Computed values

r2SCAN (VASP, on a learned potential's structure, cutoff ev: 450, mesh ang: 45) predicts that the Cu Σ5(100) twist GB has a grain boundary energy of 0.827 J/m².